Simulation summary

Nb6C5/ZnO(10-10) stack; r²SCAN; specific interface energy γ_i: -0.27 J/m2
ZrW2 on BeTe(001); r²SCAN; specific interface energy γ_i: 0.68 J/m2